| crystal | symmetry | method | remark | highest zone-center phonon [cm-1] |
|---|---|---|---|---|
| orthorhombic MoTaB | No. 63 | PBEsol | without LO-TO splitting | 620 |
| tetragonal GaCoMn | No. 107 | PET-OMat-S (machine-learned potential) | without LO-TO splitting | 257 |
| monoclinic Pt<sub>2</sub>CoRh<sub>6</sub> | No. 12 | MACE-MPA-0 (machine-learned potential) | without LO-TO splitting | 207 |
| tetragonal Cu<sub>2</sub>CoZr | No. 139 | PBEsol | without LO-TO splitting | 249 |
| tetragonal BiMgBaH | No. 129 | MACE-MPA-0 (machine-learned potential) | without LO-TO splitting | 731 |
| tetragonal VZr<sub>3</sub>HfN<sub>5</sub> | No. 107 | MACE-MPA-0 (machine-learned potential) | not the ground state; without LO-TO splitting | 584 |
| Y3ZnGa3Ge2 | P-62m | PET-OMAD-S (machine-learned potential) | without LO-TO splitting | 209 |
| Zr2Ti2CrN5 | I4/mmm | MACE-MPA-0 (machine-learned potential) | without LO-TO splitting | 568 |